demicheleite-(I) (BiSI) (space group Pnma), -1.5% uniaxial strain along [100]; rev-vdW-DF2; mean electron mass: 0.33 electron masses
GaAl2N3 (space group C222), +1% biaxial strain in the (100) plane; PBEsol (remark: doubtful); mean electron mass: 0.28 electron masses
YInN2 (space group P-3m1), under 2 GPa; PBEsol; mean electron mass: 0.31 electron masses
Y2InGaO6 (space group P-6m2), under 6 GPa; PBEsol; mean electron mass: 0.39 electron masses
InAlN2 (space group P3m1), ε_biax = +1.5% in the (0001) plane; PBEsol; mean electron mass: 0.14 electron masses
cubic AlLaO3 (space group Pm-3m), ε_[110] = +2%, uniaxial; r²SCAN; mean electron mass: 0.55 electron masses
MgPbF4 (space group Pmn2_1); rev-vdW-DF2 (remark: doubtful); mean electron mass: 1.60 electron masses
MgSr2TeO6 (space group Fm-3m), fixed MgBa2TeO6 cell; RPBE; mean electron mass: 0.35 electron masses
Ge3HfO8 (space group Immm), ε_[010] = +1.5%, uniaxial; PBEsol; mean electron mass: 0.27 electron masses
CsPbBrCl2 perovskite (space group P4/mmm), ε_[001] = +1.5%, uniaxial; PBE; mean electron mass: 0.23 electron masses
Si2N2O (space group Cmc21), +1% biaxial strain in the (001) plane; PBE+D3(BJ); mean electron mass: 0.45 electron masses
H4MnO2Br2 (space group C2/m), ε_[010] = +2%, uniaxial; r²SCAN+rVV10 (remark: not the ground state; doubtful); mean electron mass: 1.89 electron masses
Cd2As3I (space group C2/c), ε_biax = +4.5% in the (001) plane; PBE+D3(BJ); mean electron mass: 0.31 electron masses
Hf4Pt3NiGe4 (space group R3m); LDA; mean electron mass: 1.10 electron masses
Rb6GaAlO6 (space group Cm), (001)-plane biaxial strain: -3.6%, cell clamped out of plane; PBE; mean electron mass: 0.38 electron masses
GaAlO3 (space group Pmn2_1), ε_biax = -1% in the (001) plane; LDA; mean electron mass: 0.39 electron masses
GaAlN2 (space group Cm), ε_biax = +1% in the (001) plane; PBE; mean electron mass: 0.23 electron masses
YScAlN3 (space group P3m1); WC (remark: doubtful: the gap is so narrow that the bands may be inverted); mean electron mass: 0.27 electron masses
Y3CdAlS7 (space group P6_3), ε_biax = +1.5% in the (0001) plane; PBE; mean electron mass: 0.56 electron masses
Al3PAs2 (space group P3m1); PBE+D3; mean electron mass: 0.33 electron masses
InScO3 (space group P3m1); PBE+D3(BJ); mean electron mass: 0.29 electron masses
Hf3Si3N8 (space group R3); PBEsol; mean electron mass: 0.99 electron masses
HfZrSiGeO8 (space group I-4m2), ε_biax = +1.2% in the (001) plane; r²SCAN; mean electron mass: 1.93 electron masses
HfMoO5 (space group Pm), ε_biax = -1.5% in the (001) plane; PBEsol (remark: doubtful); mean electron mass: 0.64 electron masses